Computed values

At the mBEEF level, the (101̄0) facet of AsPdRh (P6̄2m) (film thickness 22.3 Å) shows a density of states within about 0.2 eV of the Fermi level of 0.304 states/eV per atom.
At the SOGGA level, the (010) surface of La3Pd3Ge (Imm2) (10.8 Å film) shows a density of states within about 0.2 eV of the Fermi level of 0.680 states/eV per atom.
According to LDA, a sheet of TiHfTaSe6 (Cm) (2 layers) has a density of states within about 0.2 eV of the Fermi level of 0.439 states/eV per atom.
At the r2SCAN+rVV10 level, tantalum nitride (P6̄2m) shows a density of states within about 0.2 eV of the Fermi level of 0.086 states/eV per atom.
According to HSE06, the (110) facet of MoNbTaW (P4mm) (film thickness 4.5 Å) has a density of states within about 0.2 eV of the Fermi level of 0.907 states/eV per atom.
At the MS1 level, the (110) facet of Al₂BaSr (Cmcm) (film thickness 13.1 Å) shows a density of states within about 0.2 eV of the Fermi level of 0.876 states/eV per atom.
According to r2SCAN, the (101̄0) facet of Au₂In₆Sn (P3̄m1) (film thickness 8.0 Å) (remark: doubtful) has a density of states within about 0.2 eV of the Fermi level of 0.366 states/eV per atom.
According to HSE12, AgC₂GaV₄ (P6̄m2) has a density of states within about 0.2 eV of the Fermi level of 0.349 states/eV per atom.
According to PBEsol, the (100) facet of N₄NbZr₄ (I4/m) (film thickness 7.1 Å) has a density of states within about 0.2 eV of the Fermi level of 0.441 states/eV per atom.
At the HSE06 level, the (001) facet of MgN₃Zr₂ (Pnma) (film thickness 14.3 Å) shows a density of states within about 0.2 eV of the Fermi level of 0.187 states/eV per atom.
According to r2SCAN, the (101̄0) facet of AlCu₂IrSc₄ (R3̄m) (film thickness 4.0 Å) has a density of states within about 0.2 eV of the Fermi level of 0.979 states/eV per atom.
At the r2SCAN level, the (010) surface of Ga (Cmcm) (8.0 Å film) shows a density of states within about 0.2 eV of the Fermi level of 0.471 states/eV per atom.
At the mBEEF level, the (010) facet of AgLa₂Si (P2₁/m) (film thickness 8.8 Å) shows a density of states within about 0.2 eV of the Fermi level of 0.952 states/eV per atom.
According to LDA, the (11-20) surface of Pd3Ge4 (R-3m) (3.9 Å film) (remark: doubtful) has a density of states within about 0.2 eV of the Fermi level of 0.504 states/eV per atom.
At the r2SCAN level, a (010) film of Sc3RhGaAl2Sn2 (about 12 Å thick ({10-10} on the underlying hexagonal axes), with Hf for the outermost Sc) shows a density of states within about 0.2 eV of the Fermi level of 0.250 states/eV per atom.
According to r2SCAN+SOC, the (010) surface of TaWMo2 (Immm) (9.0 Å film) has a density of states within about 0.2 eV of the Fermi level of 0.687 states/eV per atom.
At the r2SCAN level, the (001) surface of Bi3Te2Se2 (C2/m) (14.8 Å film) shows a density of states within about 0.2 eV of the Fermi level of 0.366 states/eV per atom.
At the HSE06 level, the (110) facet of Ag₈In₃ (C2/m) (film thickness 3.7 Å) shows a density of states within about 0.2 eV of the Fermi level of 0.363 states/eV per atom.
At the HSE12 level, the (100) facet of LaMg₂Zn₂ (I4/mmm) (film thickness 6.5 Å) shows a density of states within about 0.2 eV of the Fermi level of 0.551 states/eV per atom.
According to LDA, the (100) facet of AgCuSb (P4/nmm) (film thickness 12.5 Å) has a density of states within about 0.2 eV of the Fermi level of 0.352 states/eV per atom.
According to PBEsol, a (110)-oriented slab of AgGaLaSc (~13 Å thick, outermost Ga replaced by Al) has a density of states within about 0.2 eV of the Fermi level of 0.966 states/eV per atom.
According to HSE06, Ag₄Sn (I4/m) has a density of states within about 0.2 eV of the Fermi level of 0.217 states/eV per atom.
At the optB88-vdW level, the (001) facet of AuSr₂ (Pnnm) (film thickness 6.7 Å) shows a density of states within about 0.2 eV of the Fermi level of 0.723 states/eV per atom.
At the HSE06 level, the (001) facet of Au₂Sn₂Sr₃ (C2/m) (film thickness 15.1 Å) shows a density of states within about 0.2 eV of the Fermi level of 0.645 states/eV per atom.
At the LDA level, the (100) facet of As₂FeRhSr (I4̄m2) (film thickness 7.9 Å) shows a density of states within about 0.2 eV of the Fermi level of 0.740 states/eV per atom, a spin polarisation near the Fermi level of -51.41 % and a largest spin moment on one atom of 2.036 μB.
According to PBEsol, a (100)-oriented slab of Cr₄Ru (thickness ≈ 10 Å, indexed as {210} in the underlying cubic cell, Mn substituted for the outermost Cr) (remark: doubtful) has a density of states within about 0.2 eV of the Fermi level of 1.046 states/eV per atom, a spin polarisation near the Fermi level of 14.15 % and a largest spin moment on one atom of 2.981 μB.
At the r2SCAN+rVV10 level, the (010) surface of Ca3Al2Si2 (Immm) (11.1 Å film) shows a density of states within about 0.2 eV of the Fermi level of 0.384 states/eV per atom.
According to r2SCAN, the (112̄0) facet of Ba₂PtSi (R3m) (film thickness 6.5 Å) has a density of states within about 0.2 eV of the Fermi level of 1.038 states/eV per atom.
At the PBEsol level, the (010) facet of CuGeP₃Si (Cm) (film thickness 5.6 Å) shows a density of states within about 0.2 eV of the Fermi level of 0.362 states/eV per atom.
At the HISS level, the (001) facet of Sc₂Y₃ (C2/c) (film thickness 4.1 Å) shows a density of states within about 0.2 eV of the Fermi level of 1.115 states/eV per atom.
According to HSEsol, the (010) facet of AuCoHf₂ (P2₁/m) (film thickness 4.2 Å) has a density of states within about 0.2 eV of the Fermi level of 0.730 states/eV per atom.
According to WC, the (101) facet of NiPd₅ (P4/mmm) (film thickness 10.6 Å) has a density of states within about 0.2 eV of the Fermi level of 1.912 states/eV per atom, a spin polarisation near the Fermi level of -37.71 % and a largest spin moment on one atom of 0.971 μB.